Calculated properties

We ran rev-vdW-DF2 on CH2C(C)NH2(ads) on CoSi2(110) with Co/Si termination and found that its shortest adsorbate-to-substrate C–Si bond distance is 1.89 Å, its shortest adsorbate-to-substrate C–Co bond distance is 2.24 Å, its shortest adsorbate-to-substrate H–Co bond distance is 1.81 Å, its shortest adsorbate-to-substrate N–Si bond distance is 2.10 Å, its max. C-C bond length (adsorbate) is 1.48 Å and its maximum C–H bond distance in the adsorbate is 1.15 Å.
When SiClCH3* dissociation to SiCH3* and Cl* on C54-phase TiSi2(131) with mixed Si/Ti termination (indexed with a < b < c) is calculated with rev-vdW-DF2 (remark: this method missed its lab check), the E_a from the adsorbed reactant is 0.05 eV.
When the reaction AlMe3 → AlMe2* + Me* (dissociative adsorption) on clean rutile TiO2(110) (cell cross-section 1.15 nm² parallel to the surface) is calculated with HSE06-D3(BJ)//r2SCAN+rVV10 (remark: r2SCAN+rVV10 missed its lab check on barriers; a barrierless path may exist; sensitive to the slab's thickness), the E_a (relative to the adsorbed state) is 0.07 eV and the relative energy of the transition state (zero = separated reactants) is -1.66 eV.
When Nb on W's site in amorphous W36Si14N50 (mean over sites) is calculated with PBEsol on r2SCAN geometries (remark: not checked against measurements; a learned potential made the glass; sites were chosen for an easy hop of the host's atom), the dopant–vacancy pair binding energy, adjacent W vacancy, positive if attractive is 0.13 eV, the migration barrier into a neighboring W vacancy is 1.16 eV and the vacancy-mechanism activation energy referenced to W self-diffusion, ΔE_m − E_b with E_b positive for attraction is -0.47 eV.
We ran LDA on a pair of identically oriented GaS monolayers stacked as AbbA BccB (at 4 GPa vertical pressure, sites listed from the bottom up, capitals for anions) (remark: not checked against measurements) and found that its E_VBM − E_vac (top side) is -5.821 eV and its CBM vs. vacuum (top surface) is -4.168 eV.
When an In atom (with a share of the trapped electrons; neighbours O at 2.12, 2.15 and 2.21 Å; nearest metal In at 2.99 Å; 1.71 Å from the defect) at an O vacancy with one H 4.0 Å away (charge -1; as H on metal; the missing O was bonded to 4 In; the metals nearest to the vacant site are In at 1.7 Å, In at 1.9 Å, In at 2.0 Å, Zn at 3.7 Å and Ga at 3.8 Å) in amorphous InGaZnO_x (In/Ga/Zn molar ratio 4/1/1) is calculated with r²SCAN (remark: not checked against measurements; a learned potential made the glass; metals trap two of the electrons, and in HSE06 such forms are almost never as stable as charge +1; without the cell's charged background, about 0.2 eV higher per unit of positive charge; with the core hole its sign may differ), the In 1s BE shift (initial state only) vs. mean In BE of the defect-free film is 0.44 eV and the initial-state chemical shift of the In 1s XPS binding energy from the same atom's defect-free value is 0.05 eV.
When the reaction SiH3OC(CH3)(CHC(CH3)(O))* → SiH2OC(CH3)(CHC(CH3)(O))* + H* on Ir(100) is calculated with harmonic transition-state theory on optB88-vdW//rev-vdW-DF2 (remark: the same calculation in rev-vdW-DF2 missed its lab check on barriers; a lower, chelated state may have been missed; it probably has a faster way to split; the saddle is mainly another motion than the bond's breaking), the log10 of the forward rate constant in s⁻¹ at 200 °C is 11.0, the log10 of the forward rate constant in s⁻¹ at 300 °C is 11.2 and the log10 of the forward rate constant in s⁻¹ at 400 °C is 11.4.
We ran r2SCAN ΔSCF on r2SCAN+rVV10 geometries on an N atom (in C4H12HfN2; bonded to 2 C and Hf) of the adsorbed product of the step O-H* + O-Hf(NMe2)3* → (O)2Hf(NMe2)2* + HNMe2 (earlier: Hf(NMe2)4 binds at O-H and loses NMe2 as HNMe2) on OH-terminated amorphous InGaZnO4 (6.9 OH nm⁻²) (θ = 0.86 nm⁻²) (remark: not checked against measurements; one small patch, and a learned potential made the glass; the surface is metastable, as it has a lower form; the product may have lower forms) and found that its N 1s binding energy shift relative to N bonded to 2 C and one Hf in gas-phase TDMAH is -0.70 eV, its N 1s core-level shift in the initial-state approximation, referenced to N bonded to 2 C and Hf in gas-phase Hf[N(CH3)2]4 is 0.13 eV and its final-state contribution to the N 1s binding energy shift relative to N bonded to 2 C and Hf in gas-phase Hf(NMe2)4 is -0.83 eV.
When an O atom (bonded to 1 O at 1.44 Å and 2 Hf at 2.14 Å; 2.5 Å from the defect's centre; 1.0 Å into the amorphous HfO2 from the interface) at interstitial O (charge 0; 0.7 Å into the amorphous SiO2 from the interface) in a stack of amorphous HfO2/amorphous SiO2 heterostructure is calculated with HSE06 (remark: one small model of the interface; includes a wider rearrangement of the stack; atoms move off their sites), the net charge on O from ground-state IAO population analysis is -0.40 e.
We ran HSE06 on r2SCAN geometries on a Zn atom (neighbours O at 1.92, 1.95 and 2.03 Å; nearest metal Ga at 2.56 Å; 2.07 Å from the defect) at an O vacancy with one H 3.7 Å away (charge 0; as H on metal; the missing O was bonded to 3 Ga; the metals nearest to the vacant site are Ga at 1.5 Å, Zn at 2.1 Å, Ga at 2.6 Å, Ga at 3.1 Å and In at 4.0 Å) in amorphous InGaZnO_x (In/Ga/Zn molar ratio 1/4/1) (remark: a learned potential made the glass; this form is never the stable one in HSE06) and found that its N_s↑ − N_s↓ in the atom's PAW sphere is 0.060 electrons, its p-orbital spin population in the atom's PAW sphere is 0.068 electrons and its on-site d spin population (PAW sphere) is 0.017 electrons.
We ran B2GP-PLYP-D3(BJ)//ωB97X-D3(BJ) on the gas-phase dissociative ionization e⁻ + ScCl3(NMe3) → ScCl3⁺ + NMe3 + 2 e⁻ (remark: not checked against measurements) and found that its thermochemical onset at 0 K is 12.92 eV.
When OH on Co(0001) with every fcc hollow filled by H (coverage 1.19 per nm², reacted: OH2 (with H from the surface, unbound)) is calculated with r2SCAN+rVV10 (remark: not checked against measurements; other products may be lower), the reaction energy for chemisorption from the gas, with reaction at the surface (negative = exothermic) is -2.91 eV.
We ran r2SCAN on HSE06 geometries on Cl on O's site in cubic Y2O3 (Ia-3) (charge 0, spin 1/2, about C1 symmetry, nucleus: O with 4 Y at 2.22 to 2.30 Å, 4.24 Å from the atom with the most spin) (remark: in a test radical the isotropic part was over 25% off the all-electron value) and found that its ¹⁷O isotropic hyperfine coupling constant is -12.4 MHz and its ¹⁷O anisotropic hfi parameter (A∥ − a)/2 is -2.51 MHz.
We ran r2SCAN ΔSCF on a Ga atom (neighbours O at 1.81, 1.81, 1.82 and 2.00 Å; nearest metal Ga at 2.76 Å; 2.07 Å from the defect) at an O vacancy (charge +2; the missing O was bonded to 2 Ga and 1 Zn; nearest metals Ga at 2.1 Å, Zn at 2.1 Å, Ga at 2.5 Å, Zn at 2.8 Å and Ga at 3.1 Å) in amorphous Ga-Zn-O with Ga:Zn = 2:1 (remark: not checked against measurements; a learned potential made the glass; includes a lasting rearrangement of the glass; without the cell's charged background, about 0.2 eV higher per unit of positive charge) and found that its Ga 2p core-level binding energy shift relative to the Ga average in the defect-free film is 0.41 eV.
When the band of the C-C stretch of CH3 bonded to C (mixed with the bend of CH bonded to two C and two Mo; C-C stretch of C bonded to three C and Mo; one mode per cell) at the reacting site after the step Pt(MeCp)Me3 → Pt(MeCp)Me2* + Me* on clean Mo(110) surface (cell covering 1.1 square nanometres) is calculated with rev-vdW-DF2 (remark: such values missed their lab check in r2SCAN+rVV10; other bonds also changed, which the equation doesn't show; the product may have lower forms), the ν̃_harm is 1278 cm^-1.
We ran r2SCAN+rVV10 on the etch step *ZnF + HF(g) → *ZnF-F + H (on 1 O), where F is shared with Zn and Zn (HF splitting its H-F bond) on fluorinated ZnO(0001) (wurtzite) with a bridging-F coverage of 5.6 nm⁻² (initial Zn coordination: O at 1.93, O at 1.93, O at 1.94, F at 2.07 Å, lateral cell area 1.08 nm²) (remark: the polar slab has an unscreened field) and found that its zero-point vibrational energy (ZPVE) correction to the barrier height from the adsorbed state is -0.06 eV, its zero-point energy difference, transition state minus isolated reactants is -0.01 eV, its vibrational zero-point correction to ΔE_ads of the unreacted molecule is 0.05 eV and its ZPE correction to ΔE_rxn (product relative to separated reactants) is 0.09 eV.
When an O atom (bonded to 1 In and 2 Ga; 3.81 Å from the defect) at an O vacancy holding one H (charge +1; as H on metal; the missing O was bonded to 3 Ga; nearest metals Ga at 1.8 Å, Ga at 1.9 Å, Ga at 2.2 Å, Ga at 3.6 Å and Ga at 3.8 Å) in amorphous In-Ga-O with In:Ga = 1:5 is calculated with HSE06 on r2SCAN geometries (remark: such values missed their lab check; a learned potential made the glass), the ¹⁷O QCC (C_Q) is 5.11 MHz.
We ran r2SCAN molecular dynamics on one impact of a neutral 35 eV Ar atom on initially clean buckled-dimer Si(100)-p(2×2) with 10.2 Cl atoms added per nm² (0° incidence (along the normal), aimed 0.1 Å from the top Si atom, passing an Cl 1.0 Å above the top at 1.85 Å and an Si at the top at 0.10 Å, slab temperature 0 K) (remark: one trajectory, not a mean) and found that its largest depth attained by Ar along the inward normal from the uppermost host atom (negative above it) is -1.15 Å, its closest-approach distance r_min of the projectile to any chlorine atom is 2.07 Å, its closest-approach distance r_min of the projectile to any silicon atom is 1.49 Å, its highest recoil energy among the slab's silicon atoms is 10.40 eV and its highest recoil energy among the slab's chlorine atoms is 4.92 eV.
We ran HISS on Ti on B's site in BN (F-43m) (net spin 1 μB at charge 0 and 2 μB at charge -1) (remark: such values missed their lab check) and found that its spectral width of the emission at T = 0 K (h⁺ capture, initial q = -1) is 0.61 eV.
We ran r2SCAN+rVV10 on a surface Hf atom (bonded to 5 O, and to Cl of the adsorbate; 1.9 Å below the adsorbate-free surface's top heavy atom) beside reacted HfCl4 (split into Cl3Hf (on Hf and O) and Cl (on Hf)) on bare a-HfO2 (θ = 0.84 nm⁻²) (remark: one small patch, and a learned potential made the glass; other products may be lower) and found that its d_min(Hf–O) is 1.99 Å, its longest Hf–O bond length is 2.24 Å and its distance from surface Hf to the bonded Cl atom of the adsorbate is 2.39 Å.
We ran r2SCAN ΔSCF on a hydroxyl's O at interstitial H (charge -1; with two electrons trapped on metals) in amorphous form of In2O3 (remark: a learned potential made the glass; most sites may ionize in a larger cell; some sites aren't minima in HSE06; most sites include a lasting rearrangement of the glass; most sites are probably less stable than at charge +1) and found that its O 1s ΔBE spread (1σ over 35 sites) is 0.37 eV.
When gaseous GaF3(OMe2) (name: (dimethyl ether)trifluorogallium) is calculated with G0W0@ωB97X-D3(BJ)//ωB97X-D3(BJ) (remark: not checked against measurements), the negative of the energy of occupied level 8 relative to vacuum, counted from the highest, degenerate levels grouped is 18.1 eV, the negative of the energy of occupied level 9 relative to vacuum, counted from the highest, degenerate levels grouped is 18.1 eV, the negative of the energy of occupied level 10 relative to vacuum, counted from the highest, degenerate levels grouped is 18.9 eV, the negative of the energy of occupied level 11 relative to vacuum, counted from the highest, degenerate levels grouped is 23.1 eV, the negative of the energy of occupied level 12 relative to vacuum, counted from the highest, degenerate levels grouped is 25.3 eV and the negative of the energy of occupied level 13 relative to vacuum, counted from the highest, degenerate levels grouped is 27.4 eV.
When Si on Ga's site with added H near the interface of Si3N4 on the polar faces of GaN (depth 3.3 Å in the GaN, Ga-polar (0001) face against Si3N4, interface 1) is calculated with r²SCAN (remark: one site in one model; the passivant doesn't stay bonded at the defect; its depth differs with its charge; not checked against measurements), the E_b(H) at constant q = +1 (vs. free H atom, E_b > 0 means bound) is 0.93 eV.
We ran r2SCAN-D4//ωB97X-D3(BJ) on the gas-phase abstraction Ti(N(CH3)2)2Cl2 + CH3 → Ti(N(CH3)2)2Cl + CH3Cl (remark: the same calculation in ωB97M-V missed its lab check on transition metals' reaction enthalpies) and found that its heat of reaction ΔH at 298 K is 122.3 kJ mol⁻¹.